DFT results

Pd5 S2 (space group C2/c)
functional: r2SCAN
net spin moment: 0.00 μB per atom

Rh1 Sr1 (space group I41/amd)
functional: r2SCAN
remark: the magnetic order is undecided
net spin moment: 0.14 μB per atom

Al1 F7 Th1 (space group P212121)
functional: r2SCAN
net spin moment: 0.00 μB per atom

Mg2Te3O8 (space group C2/c)
functional: r2SCAN
net spin moment: 0.00 μB per atom

Ge11 S2 (space group Cmcm)
functional: HSE06
net spin moment: 0.00 μB per atom

Sc2ZrMoN4 (space group P2/c)
functional: r2SCAN
net spin moment: 0.00 μB per atom

Nb7 Ni3 O20 (space group P-1)
functional: r2SCAN
remark: the magnetic order is undecided
net spin moment: 0.17 μB per atom

sodium orthotantalate (space group I-43m)
functional: r2SCAN
net spin moment: 0.00 μB per atom

dicopper sulfate (space group Fddd)
functional: r2SCAN
net spin moment: 0.00 μB per atom

La3 Si4 (space group Immm)
functional: r2SCAN
remark: the magnetic order is undecided
net spin moment: 0.09 μB per atom

ordered Hf0.75Zr2.25O (space group R32)
functional: r2SCAN
net spin moment: 0.00 μB per atom

Cu1 Gd15 O24 (space group R-3)
functional: r2SCAN
net spin moment: 0.00 μB per atom